Calculated properties

Crystal; Space group; Method; D(E) averaged from about 0.4 eV below to about 0.4 eV above E_F [states/eV per atom]
BaLaPd2P2; C2/m, no. 12; DFT (PBEsol); 0.322